With SCAN, we obtain for Cl substituting for Se in 1T-HfSe2 (P-3m1) (1 in 18) (remark: doubtful: it includes the strain energy of another functional's geometry) a ΔE_sub of -0.5 eV.
Calculations on an aluminum-for-antimony substitution (Al_Sb) (next to 2 S, 1 Se and 3 Te) in SSb2SeTe (P2/m) (sublattice concentration 1/16) with PBE+D3(BJ) (remark: doubtful) yield a ΔE_sub of -1.1 eV.
With r2SCAN+SOC, we obtain for an aluminum-for-tin substitution (Al_Sn) (site 1 of 2) in MoS8Sn2W (Pmm2) (sublattice concentration 1/4) (remark: doubtful: it includes the strain energy of another functional's geometry) a ΔE_sub of -1.8 eV.
Calculations on a bismuth-for-tellurium substitution (Bi_Te) (site 2 of 2) in Mg4S3Te (Pm) (sublattice concentration 1/4) with RPBE+D3 (remark: doubtful: it includes the strain energy of another functional's geometry) yield a ΔE_sub of 2.3 eV.
With PW91, we obtain for Pb substituting for In (site 1 of 2) in In2Ga2Se3Te (P3m1) (1 in 8) (remark: doubtful: it includes the strain energy of another functional's geometry) a ΔE_sub of 1.1 eV.
Calculations on an indium-for-cadmium substitution (In_Cd) (site 1 of 2) in Cd2S3Zn (P3m1) (sublattice concentration 1/8) with PET-OMat-S (machine-learned potential) yield a ΔE_sub of 0.6 eV.
With r2SCAN+rVV10, we obtain for a cadmium-for-gallium substitution (Cd_Ga) in Al2Ga3InSb6 (P31m) (sublattice concentration 1/9) (remark: doubtful) a ΔE_sub of 0.6 eV.
Calculations on a vanadium-for-tantalum substitution in S3TaTeW (P3m1) (sublattice concentration 1/4) with SevenNet-0 (machine-learned potential) (remark: doubtful: it includes the strain energy of another functional's geometry) yield a ΔE_sub of 0.9 eV.
Calculations on an arsenic-for-selenium substitution (As_Se) (next to 3 Ge) in a sheet of GeSb2Se4 (sublattice concentration 1/16) with PET-OMat-S (machine-learned potential) yield a ΔE_sub of 1.1 eV.
With PET-OMat-S+D3(BJ) (machine-learned potential), we obtain for chlorine on a lattice site (Cl_Se) in Se (P3121) (doped at 1 in 27, biaxially strained by -2.25% in the (0001) plane) a ΔE_sub of -0.2 eV.
With DFT (PBEsol), we obtain for P substituting for Se in Mg4SeTe3 (P-4m2) (1 in 4) a ΔE_sub of 2.7 eV.
Calculations on a palladium-for-gold substitution (Pd_Au) in Al3AuLa (I4mm) (sublattice concentration 1/5) with MACE-MPA-0 (machine-learned potential) yield a ΔE_sub of -0.4 eV.
With PET-OMAD-S (machine-learned potential), we obtain for an arsenic-for-germanium substitution (As_Ge) in GeSiW (Pmmn) (sublattice concentration 1/8) a ΔE_sub of 0.3 eV.
With DFT (PBEsol), we obtain for a gallium-for-carbon substitution (Ga_C) in CO4Si (C2221) (sublattice concentration 1/4) a ΔE_sub of 0.2 eV.
With rSCAN, we obtain for a chlorine-for-carbon substitution (Cl_C) (next to 5 Ta) in C4NbTa3 (P-6m2) (sublattice concentration 1/16) (remark: doubtful: it includes the strain energy of another functional's geometry) a ΔE_sub of 3.0 eV.
Calculations on a cobalt-for-nickel substitution (Co_Ni) (site 3 of 3) in Ni5Te8 (P-3m1) (sublattice concentration 1/10) with PET-OMat-S (machine-learned potential) yield a ΔE_sub of 0.0 eV.
With PET-OMat-S (machine-learned potential), we obtain for an aluminum-for-tin substitution (Al_Sn) (next to 3 Ge and 1 Si) in Ge3SiSn2 (P3m1) (sublattice concentration 1/8) a ΔE_sub of -0.1 eV.
With r2SCAN meta-GGA, we obtain for a germanium-for-gallium substitution (Ge_Ga) in GaN4Sc3 (R-3m) (sublattice concentration 1/4) (remark: doubtful: it includes the strain energy of another functional's geometry) a ΔE_sub of 1.3 eV.
Calculations on an antimony-for-selenium substitution (Sb_Se) in Ga4S2SeTe (P3m1) (sublattice concentration 1/4) with PBE+D3(BJ) yield a ΔE_sub of 1.9 eV.
With PET-OMat-S+D3(BJ) (machine-learned potential), we obtain for an antimony-for-zirconium substitution (Sb_Zr) in S3SeTiZr (P3m1) (sublattice concentration 1/4) a ΔE_sub of 4.6 eV.
With rVV10, we obtain for Br substituting for S in orthorhombic PdS2 (Pbca) (1 in 16) a ΔE_sub of 0.8 eV.
With SevenNet-0 (machine-learned potential), we obtain for an iron-for-nickel substitution (Fe_Ni) in BLaNNi (P4/nmm) (sublattice concentration 1/8) a ΔE_sub of 0.6 eV.
Calculations on Sn substituting for Al in Ga2AlN3 (I-4m2) (1 in 5) with SevenNet-0 (machine-learned potential) yield a ΔE_sub of 3.7 eV.
With TPSS, we obtain for a mercury-for-gold substitution (Hg_Au) in AuBeSb (Cmc21) (sublattice concentration 1/8) (remark: doubtful: it includes the strain energy of another functional's geometry) a ΔE_sub of 1.0 eV.